DFT results

Compound & Case & Theory & Remark & O-O bond length within the adsorbate [Å] \\
\hline
O$_{2}$ adsorbate on Ir(211) precovered with acetylacetonate (acac) at an areal density of 1.6 nm⁻² & 1.82 nm² cell, acac: acetylacetonate & rev-vdW-DF2 & an adsorbed state may be short-lived; only a state on top of the layer, and a chemisorbed one may have been missed; the layer has a lower arrangement that the search missed; the search may have missed a lower arrangement of the layer & 1.24 \\